[r²SCAN+rVV10] TaPd2Se3 (space group P21/m): partial DOS of Pd 4d states at E_F per eV and Pd atom = 0.45, partial DOS of Ta 5d states at E_F per eV and Ta atom = 0.24, partial DOS of Se 4p states at E_F per eV and Se atom = 0.41
[r²SCAN] C2 F1 Sc4 (space group R-3m): partial DOS of Sc 3d states at E_F per eV and Sc atom = 0.78, partial DOS of C 2p states at E_F per eV and C atom = 0.044, partial DOS of F 2p states at E_F per eV and F atom = 0.021
[r²SCAN] LaRu2Zn2B (space group P4/mmm): partial DOS of La 5d states at E_F per eV and La atom = 0.38, partial DOS of La 4f states at E_F per eV and La atom = 0.078, partial DOS of Ru 4d states at E_F per eV and Ru atom = 0.77, partial DOS of Zn 3d states at E_F per eV and Zn atom = 0.016, partial DOS of B 2p states at E_F per eV and B atom = 0.12
[r²SCAN] europium palladium phosphide Eu3Pd4P4 (space group Pmmm): partial DOS of Eu 5d states at E_F per eV and Eu atom = 0.26, partial DOS of Eu 4f states at E_F per eV and Eu atom = 1.70, partial DOS of Pd 4d states at E_F per eV and Pd atom = 0.21, partial DOS of P 3p states at E_F per eV and P atom = 0.29
[r²SCAN] C1 Hf3 In1 N1 (space group P-3m1): partial DOS of Hf 5d states at E_F per eV and Hf atom = 0.47, partial DOS of In 5s states at E_F per eV and In atom = 0.020, partial DOS of In 5p states at E_F per eV and In atom = 0.13, partial DOS of C 2p states at E_F per eV and C atom = 0.033, partial DOS of N 2p states at E_F per eV and N atom = 0.12
[r²SCAN] Y5Mg4Zr intermetallic (space group P4/mmm): partial DOS of Y 4d states at E_F per eV and Y atom = 1.01, partial DOS of Zr 4d states at E_F per eV and Zr atom = 0.66
[r²SCAN] Ba2PtCu6Ga intermetallic (space group R-3m): partial DOS of Ba 5d states at E_F per eV and Ba atom = 0.57, partial DOS of Pt 5d states at E_F per eV and Pt atom = 0.29, partial DOS of Cu 3d states at E_F per eV and Cu atom = 0.085, partial DOS of Ga 4s states at E_F per eV and Ga atom = 0.057, partial DOS of Ga 4p states at E_F per eV and Ga atom = 0.33
[r²SCAN+rVV10] indium selenide In2Se (space group Cmcm): partial DOS of In 5s states at E_F per eV and In atom = 0.096, partial DOS of In 5p states at E_F per eV and In atom = 0.14, partial DOS of Se 4p states at E_F per eV and Se atom = 0.14